DFT results

Task: estimate the PET-MAD-S 1.6+D3(BJ) (machine-learned potential) result for MgAu2F8 (C2/m).
Answer: energy of formation -1.89 eV per atom